Relaxed structures from a DFT study of these cases:
- tricarbonyl(trimethylenemethane)ruthenium adsorbed on TiN(111), with a full layer of NH in the places of the next N
- the reaction Ru(tmm)(CO)3 → Ru(tmm)(CO)2* + CO (Ru(tmm)(CO)3 = tricarbonyl(trimethylenemethane)ruthenium) on TiN(111), with a full layer of NH in the places of the next N

They can include metastable forms and reference structures, such as a clean host or a free molecule. Learned potentials proposed many of the starting structures, and made any amorphous part.

A slab (C6H18N48O14RuTi48), relaxed in r2SCAN+rVV10 with the first 48 atoms held:
135
Lattice="10.3475 0 0 -5.1737 8.9612 0 0 0 30" pbc="T T F"
O 1.725 0 6
O 6.898 0 6
O -0.862 1.494 6
O 4.312 1.494 6
O 1.725 2.987 6
O 6.898 2.987 6
O -0.862 4.481 6
O 4.312 4.481 6
O -3.449 5.974 6
O 1.725 5.974 6
O -0.862 7.468 6
O 4.312 7.468 6
Ti 3.449 0 6.95
Ti 8.623 0 6.95
Ti 0.862 1.494 6.95
Ti 6.036 1.494 6.95
Ti -1.725 2.987 6.95
Ti 3.449 2.987 6.95
Ti 0.862 4.481 6.95
Ti 6.036 4.481 6.95
Ti -1.725 5.974 6.95
Ti 3.449 5.974 6.95
Ti -4.312 7.468 6.95
Ti 0.862 7.468 6.95
N 0 0 8.17
N 5.174 0 8.17
N 2.587 1.494 8.17
N 7.761 1.494 8.17
N 0 2.987 8.17
N 5.174 2.987 8.17
N -2.587 4.481 8.17
N 2.587 4.481 8.17
N 0 5.974 8.17
N 5.174 5.974 8.17
N -2.587 7.468 8.17
N 2.587 7.468 8.17
Ti 1.725 0 9.389
Ti 6.898 0 9.389
Ti -0.862 1.494 9.389
Ti 4.312 1.494 9.389
Ti 1.725 2.987 9.389
Ti 6.898 2.987 9.389
Ti -0.862 4.481 9.389
Ti 4.312 4.481 9.389
Ti -3.449 5.974 9.389
Ti 1.725 5.974 9.389
Ti -0.862 7.468 9.389
Ti 4.312 7.468 9.389
N 3.45 0.001 10.61
N 8.622 0.001 10.611
N 0.863 1.494 10.611
N 6.036 1.495 10.611
N -1.724 2.987 10.611
N 3.451 2.988 10.612
N 0.864 4.48 10.61
N 6.036 4.481 10.612
N -1.724 5.974 10.61
N 3.449 5.975 10.611
N -4.312 7.468 10.609
N 0.862 7.469 10.611
Ti 0 0.001 11.831
Ti 5.174 0.002 11.833
Ti 2.589 1.495 11.833
Ti 7.76 1.495 11.835
Ti 0.002 2.987 11.833
Ti 5.174 2.988 11.839
Ti -2.586 4.482 11.834
Ti 2.588 4.481 11.835
Ti 0.002 5.974 11.831
Ti 5.175 5.976 11.834
Ti -2.587 7.468 11.827
Ti 2.586 7.469 11.833
N 1.723 0.001 13.046
N -3.449 5.974 13.048
N -0.861 7.467 13.046
N 4.311 7.468 13.05
N 6.899 0.001 13.052
N -0.862 1.494 13.051
N 4.313 1.496 13.054
N 1.725 2.988 13.053
N 6.899 2.987 13.055
N -0.861 4.48 13.05
N 4.311 4.481 13.055
N 1.725 5.974 13.051
Ti 3.451 0.003 14.276
Ti 0.861 1.494 14.289
Ti 6.035 1.492 14.299
Ti -1.727 2.989 14.291
Ti 3.448 2.985 14.299
Ti 0.861 4.481 14.287
Ti 6.039 4.486 14.287
Ti -1.723 5.979 14.285
Ti 3.453 5.973 14.29
Ti -4.308 7.472 14.284
Ti 0.864 7.467 14.29
Ti 3.451 8.96 14.288
N -2.585 7.471 15.343
N 10.345 0.001 15.35
N 2.586 1.486 15.352
N 7.76 1.493 15.36
N 0 2.986 15.357
N 5.176 2.992 15.357
N -2.584 4.485 15.355
N 2.587 4.48 15.36
N 0.002 5.973 15.351
N 5.177 5.978 15.355
N 2.587 7.467 15.356
N -0.005 8.956 15.351
H 2.551 1.478 16.375
H 7.797 1.482 16.374
H 0.005 2.988 16.372
H 5.205 3.049 16.368
H -2.561 4.507 16.37
H 2.559 4.509 16.374
H -0.008 5.958 16.365
H 5.182 6.008 16.37
H -2.586 7.471 16.366
H 2.589 7.472 16.372
H -0.001 8.922 16.373
H 5.164 8.947 16.364
H 5.776 1.553 17.784
H 3.596 2.819 17.787
Ru 3.418 0 18.351
C -1.173 7.181 18.462
C -3.588 8.579 18.471
O -0.794 6.1 18.617
O -4.714 8.369 18.631
C 5.42 1.021 18.661
C 3.311 2.245 18.663
H 6.154 0.418 19.182
H 2.424 2.581 19.186
C 4.316 1.546 19.393
C 3.786 0.63 20.375
H 2.888 0.907 20.913
H -0.7 8.949 20.911
